Calculated properties

Within DFT-r2SCAN, CuMgO2 (I4_1/amd) (at 300 K) is found to have a frequency below which phonons contribute 50% of κ_L of 77 1/cm and a frequency below which phonons contribute 90% of κ_L of 308 1/cm.
Within r2SCAN+U, BaMn(PO4)2 (C2/m) (at 300 K) is found to have a frequency below which phonons contribute 50% of κ_L of 94 1/cm and a frequency below which phonons contribute 90% of κ_L of 379 1/cm.
Within DFT-r2SCAN, Ga2Se2S (Cc) (at 300 K) is found to have a frequency below which phonons contribute 50% of κ_L of 31 1/cm and a frequency below which phonons contribute 90% of κ_L of 90 1/cm.
Within r2SCAN+U, alpha-nickel molybdate (C2/m) (at 300 K) is found to have a frequency below which phonons contribute 50% of κ_L of 64 1/cm and a frequency below which phonons contribute 90% of κ_L of 182 1/cm.